Computed values

thermal atomic layer deposition of molybdenum on Mo(110) from bis(cyclopentadienyl)molybdenum dihydride with N2H4 as the co-reactant, doses: 10 Pa for 2 s then 100 Pa for 10 s, with 5 s purges by a mean-field microkinetic model on RPBE//rev-vdW-DF2 (worse than guessing on published processes) (remark: this model missed its lab check; the model has no sink for the precursor's carbon, so any that stays limits growth; saturation is unsure, as dense layers rebuild the surface; no growth of Mo, with solid C favoured; that may be false, as this functional puts deposition too far uphill) → net number of Mo atoms deposited per unit area per cycle at 100 °C 0.00 atoms/nm², net number of Mo atoms deposited per unit area per cycle at 200 °C 0.00 atoms/nm², net number of Mo atoms deposited per unit area per cycle at 300 °C 0.00 atoms/nm², net number of Mo atoms deposited per unit area per cycle at 400 °C 0.00 atoms/nm²